We ran Boltzmann equation in r2SCAN+U on CaCo₃O(PO₄)₃ (space group P2₁/m, monoclinic) and found that its relative contribution of phonon coherences to the lattice thermal conductivity at 300 K (BTE, r2SCAN+U) is 30.62 % and its mean phonon Γ/ω at 300 K (r2SCAN+U BTE) is 3.61 %. We ran r2SCAN+rVV10 with the gap of HSE06, with independent particles on half-Heusler HfIrSb (space group F-43m) (gap: HSE06, wavelength: 262, period: 100, width: 30, height: 150) and found that its real part of the film's complex refractive index at 262 nm is 2.74 and its Im(ñ) of the film at 262 nm is 1.99. We ran r2SCAN+rVV10 on a (103) slab of BeSiS₃ (space group I-42d, tetragonal) (remark: may be polar) and found that its specific surface energy is 0.91 J/m². We ran r²SCAN on α-dilithium oxide and found that its magnetization M is 0.00 Bohr magnetons per atom. When HgTe3 (space group C2) is calculated with HSE, the calculated Eg is 0.82 eV. When CdGe7Te8 (space group R3m) is calculated with r2SCAN+rVV10, the bulk elastic modulus is 38 GPa. We ran HSE on GeSeS (space group Pmmn) and found that its calculated smallest direct gap is 1.10 eV and its calculated band-gap energy (incl. SOC) is 0.88 eV. When MnAg2 (space group Immm) (double counting: fixed, bands: r2scan, kelvin: 600) is calculated with r2SCAN+DMFT at 600 K with a fixed double counting, paramagnetic, with an assumed rate for phonons, the DFT+DMFT thermopower S(600 K) is 49 uV/K. When a (103) slab of AgBS₂ (space group I-42d, tetragonal) is calculated with r²SCAN, the specific surface energy is 0.34 J/m². We ran HSE on LaCoTeO6 (space group P312) and found that its calculated smallest direct gap is 4.51 eV. When zeta-vanadia (temperature: 300) is calculated with r2SCAN+U, the largest eigenvalue of κ_lat (r2SCAN+U, phonon BTE, T = 300 K) is 8.38 W m-1 K-1, the four-phonon contribution to the total scattering rate of heat-carrying phonons at 300 K (BTE, r2SCAN+U) is 13.7 %, the phonon mean free path at 50% cumulative lattice thermal conductivity at 300 K (BTE, r2SCAN+U) is 28.1 nm, the κL along a at 300 K (BTE, r2SCAN+U) is 2.99 W m-1 K-1 and the b-axis lattice thermal conductivity κl at T = 300 K from Boltzmann transport theory at the r²SCAN+U level is 8.38 W m-1 K-1. Experimentally, V2O5 (Pmmn) has a thermal conductivity of 4.4 W/(m K) (298 K). When ordered CsRbAgIn₂.₅Ga₀.₅Te₆ (space group C2/c, monoclinic) is calculated with r²SCAN, the crystal density is 4.94 g cm⁻³, the energy above the convex hull of competing phases is 1 meV/atom and the cohesive energy per atom is 2.85 eV atom⁻¹.